DFT results

Task: estimate the DFT (PBEsol) result for a 5-atom Ru cluster on TiN(111), with a full layer of O in the places of the next N (lowest form found, unreacted with the surface) (remark: the same calculation in r2SCAN+rVV10 missed its lab check; an idealized termination).
Answer: −E_form per atom of the adsorbed cluster, relative to isolated adatoms (positive = stable) 1.07 eV, adatom detachment energy (one atom, final state an isolated adatom) 1.86 eV, energy per atom relative to the bulk metal 2.99 eV and energy released per atom on forming the adsorbed cluster from free gas-phase atoms (positive if exothermic) 4.78 eV